Computed values

According to r2SCAN with spin–orbit coupling + Boltzmann transport with a constant mean free path, α-Pt2Si (r2SCAN-relaxed structure) (remark: not checked against measurements) has a transverse orbital magnetoresistance Δρ/ρ at Bλ = 100 T nm (averaged over three axes) of 0.61 %, a transverse orbital magnetoresistance Δρ/ρ at Bλ = 1000 T nm (averaged over three axes) of 20 %, an ordinary (orbital) longitudinal magnetoresistance averaged over three axes at a field–mean-free-path product of 100 T nm of 0.23 % and an ordinary (orbital) longitudinal magnetoresistance averaged over three axes at a field–mean-free-path product of 1000 T nm of 9.7 %.
At the LAK + Boltzmann transport with a constant mean free path level, ScAuAl in P-62c, hexagonal (r2SCAN-relaxed structure) (remark: not checked against measurements) shows a transverse orbital magnetoresistance Δρ/ρ at Bλ = 100 T nm (averaged over three axes) of 3.4 %, a transverse orbital magnetoresistance Δρ/ρ at Bλ = 1000 T nm (averaged over three axes) of 41 %, an ordinary (orbital) longitudinal magnetoresistance averaged over three axes at a field–mean-free-path product of 100 T nm of 0.99 % and an ordinary (orbital) longitudinal magnetoresistance averaged over three axes at a field–mean-free-path product of 1000 T nm of 8.5 %.
According to LAK + Boltzmann transport with a constant mean free path, NaSnS2 in R-3m, rhombohedral (r2SCAN-relaxed structure) (remark: not checked against measurements; the lattice has imaginary phonons at 295 K in one or more functionals) has a transverse orbital magnetoresistance Δρ/ρ at Bλ = 100 T nm (averaged over three axes) of 0.31 %, a transverse orbital magnetoresistance Δρ/ρ at Bλ = 1000 T nm (averaged over three axes) of 19 %, an ordinary (orbital) longitudinal magnetoresistance averaged over three axes at a field–mean-free-path product of 100 T nm of 0.23 % and an ordinary (orbital) longitudinal magnetoresistance averaged over three axes at a field–mean-free-path product of 1000 T nm of 12 %.
At the r2SCAN with spin–orbit coupling + Boltzmann transport with a constant mean free path level, LuNi4As2 in P42/mnm (r2SCAN structure) (remark: not checked against measurements) shows a transverse orbital magnetoresistance Δρ/ρ at Bλ = 100 T nm (averaged over three axes) of 3.7 %, a transverse orbital magnetoresistance Δρ/ρ at Bλ = 1000 T nm (averaged over three axes) of 64 %, an ordinary (orbital) longitudinal magnetoresistance averaged over three axes at a field–mean-free-path product of 100 T nm of 1.3 % and an ordinary (orbital) longitudinal magnetoresistance averaged over three axes at a field–mean-free-path product of 1000 T nm of 16 %.
At the HSE06 + Boltzmann transport with a constant mean free path level, La3Nb2N6 in I4/mmm, tetragonal (r2SCAN-relaxed structure) (remark: not checked against measurements) shows a transverse orbital magnetoresistance Δρ/ρ at Bλ = 100 T nm (averaged over three axes) of 0.47 %, a transverse orbital magnetoresistance Δρ/ρ at Bλ = 1000 T nm (averaged over three axes) of 29 %, an ordinary (orbital) longitudinal magnetoresistance averaged over three axes at a field–mean-free-path product of 100 T nm of 0.22 % and an ordinary (orbital) longitudinal magnetoresistance averaged over three axes at a field–mean-free-path product of 1000 T nm of 11 %.
According to r2SCAN + Boltzmann transport with a constant mean free path, cubic LaH2 (r2SCAN-relaxed structure) (remark: not checked against measurements) has a transverse orbital magnetoresistance Δρ/ρ at Bλ = 100 T nm (averaged over three axes) of 0.12 %, a transverse orbital magnetoresistance Δρ/ρ at Bλ = 1000 T nm (averaged over three axes) of 8.8 %, an ordinary (orbital) longitudinal magnetoresistance averaged over three axes at a field–mean-free-path product of 100 T nm of 0.031 % and an ordinary (orbital) longitudinal magnetoresistance averaged over three axes at a field–mean-free-path product of 1000 T nm of 2.3 %.
According to HSE06 + Boltzmann transport with a constant mean free path, Pt13In9 in C2/m, monoclinic (structure optimized with r2SCAN, axes chosen so that a > c > b) (remark: not checked against measurements) has a transverse orbital magnetoresistance Δρ/ρ at Bλ = 100 T nm (averaged over three axes) of 3.8 %, a transverse orbital magnetoresistance Δρ/ρ at Bλ = 1000 T nm (averaged over three axes) of 82 %, an ordinary (orbital) longitudinal magnetoresistance averaged over three axes at a field–mean-free-path product of 100 T nm of 2.0 % and an ordinary (orbital) longitudinal magnetoresistance averaged over three axes at a field–mean-free-path product of 1000 T nm of 28 %.
At the r2SCAN with spin–orbit coupling + Boltzmann transport with a constant mean free path level, LaMg4Cu in P-62m (r2SCAN structure) (remark: not checked against measurements) shows a transverse orbital magnetoresistance Δρ/ρ at Bλ = 100 T nm (averaged over three axes) of 4.2 %, a transverse orbital magnetoresistance Δρ/ρ at Bλ = 1000 T nm (averaged over three axes) of 89 %, an ordinary (orbital) longitudinal magnetoresistance averaged over three axes at a field–mean-free-path product of 100 T nm of 2.3 % and an ordinary (orbital) longitudinal magnetoresistance averaged over three axes at a field–mean-free-path product of 1000 T nm of 36 %.